Computed values

Formula & Functional & Activation barrier relative to the adsorbed reactant [eV] & E$_a$,app (from the gas-phase reactant) [eV] \\
\hline
HCl(ad) → Cl(ad) + H(ad) on the Al-terminated D0₂₃ ZrAl$_3$(110) slab & RPBE//rev-vdW-DF2 & 0.21 & 0.17 \\